{"formula": "cubic Sc2O3", "case": "scandium-vacancy-assisted migration of scandium-site titanium, path: the lowest for long-range travel, charge -2", "xc": "HSE", "remark": "not checked against measurements", "migration barrier [eV]": 2.94}